DFT results

When Ti2TaSi2 [P4/mbm] is calculated with LDA, the volume is 14.6 Å³ per atom. We ran r2SCAN on ScIn3AlN5 [R3m] (+2% uniaxial strain along [1-100]) and found that its volume is 14.4 Å³ per atom. When Cd2 Mg1 Se4 Zn1 [Pm, No. 6] (under 2 GPa pressure) is calculated with PET-MAD-S 1.6 (machine-learned potential), the volume is 25.7 Å³ per atom. We ran r2SCAN on Cd1 Mg2 S3 Se1 Zn1 [Cm, No. 8] and found that its volume is 23.4 Å³ per atom. When Hf1 O4 Ti1 [I4_1md, No. 109] is calculated with PBEsol, the volume is 11.4 Å³ per atom. When Sb3 Sc1 Se4 Te2 [Pm, No. 6] is calculated with r²SCAN+D3(BJ)-ATM, the volume is 28.5 Å³ per atom. We ran r2SCAN on Nb2GaC MAX phase and found that its volume is 14.4 Å³ per atom. When Rh2PtIn [P4/mmm] is calculated with PET-OMat-S (machine-learned potential), the volume is 15.9 Å³ per atom. We ran r2SCAN on Cl5 In3 Na2 [C2/m, No. 12] and found that its volume is 27.7 Å³ per atom. When Br6 Li2 Te1 [R-3, No. 148] is calculated with optB88-vdW, the volume is 27.7 Å³ per atom. When MgZn5Se4Te2 [P31m] is calculated with PET-OMat-S+D3(BJ) (machine-learned potential), the volume is 25.0 Å³ per atom. We ran r2SCAN on Al4 Pt2 Ru1 [R-3m, No. 166] (uniaxially strained by +1% along [0001]) and found that its volume is 15.1 Å³ per atom.